Q: What does PBEsol, with the gap widened to HSE06's give for cubic ZnBe₃Se₄ in P4̄3m, cubic (carriers: holes)?
A: The ε∞ (scissor-corrected to the HSE06 gap) is 5.7 and the total (electronic + ionic) dielectric constant with the gap shifted to that of HSE06 is 7.9.

Task: estimate the PBEsol, with the gap widened to HSE06's result for rhombohedral CsPrS₂ in R3̄m, rhombohedral (remark: 4f levels left out).
Answer: ε∞ (scissor-corrected to the HSE06 gap) 4.6 and total (electronic + ionic) dielectric constant with the gap shifted to that of HSE06 15.2

Task: estimate the PBEsol, with the gap widened to HSE06's result for tetragonal BeSi₅C₄N₂ in P4̄m2, tetragonal (carriers: electrons).
Answer: ε∞ (scissor-corrected to the HSE06 gap) 5.6 and total (electronic + ionic) dielectric constant with the gap shifted to that of HSE06 9.5

Q: What does PBEsol, with the gap widened to HSE06's give for orthorhombic CuAlTe₂ (copper aluminum telluride) in Pmc2₁, orthorhombic (carriers: electrons)?
A: The ε∞ (scissor-corrected to the HSE06 gap) is 8.1 and the total (electronic + ionic) dielectric constant with the gap shifted to that of HSE06 is 9.5.

Task: estimate the PBEsol, with the gap widened to HSE06's result for rhombohedral ordered In₁.₅Al₀.₅O₃ in R3̄, rhombohedral (carriers: electrons).
Answer: ε∞ (scissor-corrected to the HSE06 gap) 3.9 and total (electronic + ionic) dielectric constant with the gap shifted to that of HSE06 10.7

Task: estimate the PBEsol, with the gap widened to HSE06's result for CuBe2GaS4 in I-4 (carriers: electrons).
Answer: ε∞ (scissor-corrected to the HSE06 gap) 5.6 and total (electronic + ionic) dielectric constant with the gap shifted to that of HSE06 8.1

Q: What does PBEsol, with the gap widened to HSE06's give for TmAgTe2 in P3m1 (carriers: holes) (remark: 4f levels left out)?
A: The ε∞ (scissor-corrected to the HSE06 gap) is 9.0 and the total (electronic + ionic) dielectric constant with the gap shifted to that of HSE06 is 17.4.

Task: estimate the PBEsol, with the gap widened to HSE06's result for cubic PtGeS in P2₁3, cubic (carriers: both).
Answer: ε∞ (scissor-corrected to the HSE06 gap) 16.2 and total (electronic + ionic) dielectric constant with the gap shifted to that of HSE06 22.1